Task: estimate the HSE06//r²SCAN+rVV10 result for the reaction OH(surface) + 1/2 F2(g) → F(surface) + 1/2 O2(g) + 1/2 H2(g) on α-cristobalite SiO2(101) with 4.9 single silanols per nm², after replacing 1.2 OH per nm² by F (1.63 nm² cell) (remark: not checked against measurements).
Answer: mean reaction energy (from zero up to this coverage) -0.67 eV

Q: What does rev-vdW-DF2//r²SCAN+rVV10 give for the reaction HF(g) → HF(surface, split or whole) on otherwise bare amorphous InGaZnO₄ slab carrying 6.0 adsorbed HF per nm² (surface unit cell of 1.16 nm²) (remark: not checked against measurements; a rebuilt layer, which a real surface needn't reach; one patch of a glass that a learned potential made)?
A: The mean reaction energy (from zero up to this coverage) is -1.47 eV and the mean reaction energy (from 3.4 per nm² up to this coverage) is -1.24 eV.

Q: What does rev-vdW-DF2//r²SCAN+rVV10 give for the reaction H(surface) + HCl(g) → Cl(surface) + H2(g) on H-capped Si(100)-(2×1) dimer surface, one H per dimer atom, after Cl substitution of 3.4 H per square nanometre (surface unit cell of 1.18 nm²) (remark: r2SCAN+rVV10 missed its lab check on metals)?
A: The mean reaction energy (from zero up to this coverage) is -0.84 eV and the mean reaction energy (from 1.7 per nm² up to this coverage) is -0.83 eV.

Task: estimate the RPBE//r²SCAN+rVV10 result for the reaction 1/2 H2(g) → H(surface) on initially unpassivated nickel (111) surface with hydrogen adsorbed to an areal density of 4.8 atoms/nm² (surface unit cell of 0.62 nm²) (remark: r2SCAN+rVV10 missed its lab check; its electronic state is in doubt).
Answer: mean reaction energy (from zero up to this coverage) -0.36 eV and mean reaction energy (from 1.6 per nm² up to this coverage) -0.35 eV

Task: estimate the rev-vdW-DF2//r²SCAN+rVV10 result for the reaction Cl(g) → Cl(surface) on half-monolayer (2×1)-O structure on Mo(110), with O in threefold-coordinated hollows, after adsorbing Cl at an areal density of 10.7 × 10¹⁴ cm⁻² (surface unit cell of 1.12 nm²) (remark: r2SCAN+rVV10 missed its lab check; a rebuilt layer, which a real surface needn't reach).
Answer: mean reaction energy (from zero up to this coverage) -2.97 eV

Task: estimate the r²SCAN+rVV10 result for the reaction 1/2 H2(g) → H(surface) on initially bare NiSi(010), in the setting Pnma, whose b is the shortest axis, after adsorbing 0.9 H per nm² (1.13 nm² cell) (remark: not checked against measurements; the starting surface has a lower form).
Answer: mean reaction energy (from zero up to this coverage) -0.67 eV

Task: estimate the r²SCAN+rVV10 result for the reaction O(surface) + 1/2 S2(g) → S(surface) + 1/2 O2(g) on initially bare amorphous HfO2, after replacing 10.0 O per nm² by S (1.20 nm² cell) (remark: not checked against measurements; a rebuilt layer, which a real surface needn't reach; one patch of a glass that a learned potential made; the slab may be too thin).
Answer: mean reaction energy (from zero up to this coverage) 2.20 eV

Task: estimate the RPBE//r²SCAN+rVV10 result for the reaction HCl(g) → HCl(surface, split or whole) on initially bare (110)-oriented rutile TiO₂ after a surface uptake of 3.5 × 10¹⁴ HCl/cm² (surface unit cell of 1.15 nm²) (remark: not checked against measurements; a rebuilt layer, which a real surface needn't reach; sensitive to the slab's thickness).
Answer: mean reaction energy (from zero up to this coverage) -0.48 eV and mean reaction energy (from 2.6 per nm² up to this coverage) -0.31 eV

Task: estimate the rev-vdW-DF2//r²SCAN+rVV10 result for the reaction OH(surface) + 1/2 F2(g) → F(surface) + 1/2 O2(g) + 1/2 H2(g) on β-Si₃N₄(0001) with 6.0 OH and 6.0 NH per nm², after replacing 0.7 OH per nm² by F (surface unit cell of 1.50 nm²) (remark: not checked against measurements; the starting surface has a lower form).
Answer: mean reaction energy (from zero up to this coverage) -0.58 eV

Task: estimate the rev-vdW-DF2//r²SCAN+rVV10 result for the reaction HI(g) → I(surface) + 1/2 H2(g) on initially unpassivated aluminum (110) surface with iodine adsorbed to an areal density of 4.4 atoms/nm² (surface unit cell of 0.90 nm²) (remark: r2SCAN+rVV10 missed its lab check).
Answer: mean reaction energy (from zero up to this coverage) -1.60 eV

Q: What does HSE06//r²SCAN+rVV10 give for the reaction H2O(g) → O(surface) + H2(g) on initially bare Ge(100), with buckled dimers (p(2×2)), after adsorbing 12.5 O per nm² (1.28 nm² cell) (remark: r2SCAN+rVV10 missed its lab check on metals; a rebuilt layer, which a real surface needn't reach)?
A: The mean reaction energy (from zero up to this coverage) is -0.01 eV.

Task: estimate the rev-vdW-DF2//r²SCAN+rVV10 result for the reaction HI(g) → I(surface) + 1/2 H2(g) on I-covered RuAl(110) at a coverage of 8.0 I atoms/nm², starting from the clean surface (surface unit cell of 1.00 nm²) (remark: r2SCAN+rVV10 missed its lab check; r2SCAN+rVV10's magnetism here may be an artefact).
Answer: mean reaction energy (from zero up to this coverage) -1.65 eV

Q: What does HSE06//r²SCAN+rVV10 give for the reaction O(surface) + 2 HF(g) → 2 F(surface) + H2O(g) on fluorinated wurtzite ZnO(0001) (5.6 bridging F/nm²) after substitution of 1.8 O/nm² by 2 F each (surface unit cell of 1.08 nm²) (remark: not checked against measurements; a rebuilt layer, which a real surface needn't reach; the polar slab has an unscreened field)?
A: The mean reaction energy (from zero up to this coverage) is -1.61 eV and the mean reaction energy (from 0.9 per nm² up to this coverage) is -1.51 eV.

Q: What does HSE06//r²SCAN+rVV10 give for the reaction NH2(surface) + 1/2 Cl2(g) → Cl(surface) + 1/2 N2(g) + H2(g) on AlN(10-10), with one NH2 on each top Al and one H on each top N, after replacing 2.2 NH2 per nm² by Cl (surface unit cell of 0.93 nm²) (remark: not checked against measurements)?
A: The mean reaction energy (from zero up to this coverage) is -0.91 eV.

Q: What does RPBE//r²SCAN+rVV10 give for the reaction 1/2 Cl2(g) → Cl(surface) on initially unpassivated cubic TaN(100) with chlorine adsorbed to an areal density of 20.8 atoms/nm² (surface unit cell of 0.77 nm²) (remark: not checked against measurements; a rebuilt layer, which a real surface needn't reach; r2SCAN+rVV10's magnetism here may be an artefact; the slab may be too thin; the starting surface has a lower form)?
A: The mean reaction energy (from zero up to this coverage) is -1.72 eV and the mean reaction energy (from 15.6 per nm² up to this coverage) is -1.23 eV.

Q: What does rev-vdW-DF2//r²SCAN+rVV10 give for the reaction 1/2 F2(g) → F(surface) on F-covered GaN(101̄0) at a coverage of 6.1 F atoms/nm², starting from the clean surface (surface unit cell of 0.99 nm²) (remark: not checked against measurements; a rebuilt layer, which a real surface needn't reach)?
A: The mean reaction energy (from zero up to this coverage) is -3.13 eV and the mean reaction energy (from 2.0 per nm² up to this coverage) is -3.35 eV.

Q: What does r²SCAN+rVV10 give for the reaction HF(g) → F(surface) + 1/2 H2(g) on initially unpassivated tungsten (110) surface with fluorine adsorbed to an areal density of 1.2 atoms/nm² (surface unit cell of 0.85 nm²) (remark: this method missed its lab check)?
A: The mean reaction energy (from zero up to this coverage) is -1.30 eV.

Task: estimate the RPBE//r²SCAN+rVV10 result for the reaction OH(surface) + 1/2 Br2(g) → Br(surface) + 1/2 O2(g) + 1/2 H2(g) on rearranged form of amorphous Al2O3 with OH, after replacing 1.8 OH per nm² by Br (1.11 nm² cell) (remark: not checked against measurements; a rebuilt layer, which a real surface needn't reach; one patch of a glass that a learned potential made).
Answer: mean reaction energy (from zero up to this coverage) 1.88 eV

Task: estimate the r²SCAN+rVV10 result for the reaction HBr(g) → HBr(surface, split or whole) on initially bare InP(110) surface at HBr coverage of 8.2 nm⁻² (surface unit cell of 1.47 nm²) (remark: this method missed its lab check on metals; a rebuilt layer, which a real surface needn't reach).
Answer: mean reaction energy (from zero up to this coverage) -1.39 eV and mean reaction energy (from 6.1 per nm² up to this coverage) -1.01 eV

Task: estimate the rev-vdW-DF2//r²SCAN+rVV10 result for the reaction HCl(g) → Cl(surface) + 1/2 H2(g) on initially unpassivated copper (100) surface with chlorine adsorbed to an areal density of 15.8 atoms/nm² (surface unit cell of 1.01 nm²) (remark: r2SCAN+rVV10 missed its lab check; a rebuilt layer, which a real surface needn't reach).
Answer: mean reaction energy (from zero up to this coverage) -0.54 eV

Task: estimate the rev-vdW-DF2//r²SCAN+rVV10 result for the reaction O(g) → O(surface) on diamond(100)(2×1) + 4.0 O/nm², adsorbed on the bare symmetric-dimer surface (surface unit cell of 1.01 nm²) (remark: r2SCAN+rVV10 missed its lab check on metals; a rebuilt layer, which a real surface needn't reach; its electronic state is in doubt; r2SCAN+rVV10's magnetism here may be an artefact).
Answer: mean reaction energy (from zero up to this coverage) -5.94 eV

Task: estimate the rev-vdW-DF2//r²SCAN+rVV10 result for the reaction H(g) → H(surface) on 4H-SiC(0001), with one H on each top Si atom, after adsorbing 8.1 H per nm² (surface unit cell of 0.98 nm²) (remark: r2SCAN+rVV10 missed its lab check on metals; a rebuilt layer, which a real surface needn't reach; on the hexagonally stacked one of this polytype's two terraces).
Answer: mean reaction energy (from zero up to this coverage) -2.27 eV

Task: estimate the r²SCAN+rVV10 result for the reaction F(g) → F(surface) on F-adsorbed monolayer MoS₂ at a coverage of 2.9 F nm⁻² (surface unit cell of 1.40 nm²) (remark: not checked against measurements; a rebuilt layer, which a real surface needn't reach; its electronic state is in doubt).
Answer: mean reaction energy (from zero up to this coverage) -2.22 eV

Task: estimate the r²SCAN+rVV10 result for the reaction 1/2 S2(g) → S(surface) on initially unpassivated ruthenium (0001) surface with sulfur adsorbed to an areal density of 5.3 atoms/nm² (surface unit cell of 0.76 nm²) (remark: this method missed its lab check).
Answer: mean reaction energy (from zero up to this coverage) -3.49 eV and mean reaction energy (from 4.0 per nm² up to this coverage) -2.95 eV

Q: What does RPBE//r²SCAN+rVV10 give for the reaction H2O(g) → O(surface) + H2(g) on initially bare Pt(111), after adsorbing 22.5 O per nm² (0.80 nm² cell) (remark: r2SCAN+rVV10 missed its lab check; a rebuilt layer, which a real surface needn't reach; r2SCAN+rVV10's magnetism here may be an artefact)?
A: The mean reaction energy (from zero up to this coverage) is 1.91 eV.

Q: What does r²SCAN+rVV10 give for the reaction Cl(surface) + HF(g) → F(surface) + HCl(g) on Si₀.₅Ge₀.₅(100)-(2×1), with one Cl on each dimer atom, after replacing 1.6 Cl per nm² by F (surface unit cell of 1.23 nm²) (remark: this method missed its lab check on metals; one random arrangement of the alloy)?
A: The mean reaction energy (from zero up to this coverage) is -0.17 eV and the mean reaction energy (from 0.8 per nm² up to this coverage) is -0.17 eV.

Task: estimate the RPBE//r²SCAN+rVV10 result for the reaction 1/2 F2(g) → F(surface) on initially unpassivated iridium (111) surface with fluorine adsorbed to an areal density of 3.9 atoms/nm² (surface unit cell of 0.76 nm²) (remark: r2SCAN+rVV10 missed its lab check).
Answer: mean reaction energy (from zero up to this coverage) -2.14 eV and mean reaction energy (from 1.3 per nm² up to this coverage) -2.12 eV